DFT results

Crystal & System & Method & Remark & Highest thermodynamically stable charge state [e] \\
\hline
anatase TiO$_{2}$ & Pt at an interstitial site & r²SCAN with HSE06 band edges & a lower state may be missing; the carriers may be the host's own; a charge may not be stable; a further charge may be stable & 5 \\